thermal Ru ALD on Ru(0001) with the precursor Ru(cod)(CO)3 followed by O2 as the first co-reactant and NH3 as the second, doses: 10 Pa for 2 s then 100 Pa for 10 s then 100 Pa for 10 s, with 5 s purges, cod: 1,5-cyclooctadiene by a mean-field microkinetic model on optB88-vdW//rev-vdW-DF2 (worse than guessing on published processes) (remark: this model missed its lab check; the model has no sink for the precursor's carbon, so any that stays limits growth; self-limited growth) => net Ru GPC at 400 °C 2.3 atoms/nm²